Calculated properties

Q: What does mTASK give for neutral V(K) in KIrS2 (space group R-3m) (periodic cell with 28 atoms)?
A: The calculated widest band gap in the vicinity of the Fermi level is 2.207 eV.

Task: estimate the OFR2 result for a neutral Li interstitial in TaW2MoSe8 (space group P-6m2) (36-atom cell).
Answer: N(E) within ~0.4 eV of E_F 0.372 states/eV per atom

Q: What does r²SCAN give for Mg2B (space group P-3m1)?
A: The N(E) within ~0.2 eV of E_F is 0.264 states/eV per atom.

Task: estimate the TASK result for the (10-10) surface of HgPo (space group P3121) (13.3 Å film).
Answer: calculated lowest direct band-gap energy E_dir 0.630 eV

Q: What does GFN1-xTB (tight binding) give for neutral H(i) in GeC (space group P63/mmc) (periodic cell with 36 atoms) (remark: doubtful: it relaxed to a cell whose proportions differ from the given one's by over 8%)?
A: The calculated widest band gap in the vicinity of the Fermi level is 1.498 eV and the calculated E_gap (HOMO-LUMO) is 0.000 eV.

Q: What does PET-OMat-S (machine-learned potential) give for neutral V(Sr) in SrPb3Te4 (space group Cmmm) (32-atom cell, chemical potentials of the pure elements)?
A: The formation energy E_f is 4.51 eV.

Task: estimate the PET-OMat-S (machine-learned potential) result for neutral Y(La) in La6YS8 (space group I4/mmm) (30-atom cell, chemical potentials of the pure elements).
Answer: formation energy E_f 0.37 eV

Task: estimate the r²SCAN result for a (110)-cut slab of Fe5CoNi4 (thickness ≈ 8 Å, indexed as {310} in the underlying tetragonal cell, Mn substituted for the outermost Fe).
Answer: net magnetization 2.09 Bohr magnetons per atom